Ag segregated at the Σ3 (112)[1$\bar{1}$0] symmetric tilt grain boundary in fcc Cu (Cu substitutional site, 3.2 Å off the boundary plane, 1 solute/0.63 nm²) was studied in r2SCAN meta-GGA (remark: this method missed its lab check), where its segregation energy from a substitutional site in bulk Cu (negative if bound) equals -0.24 eV.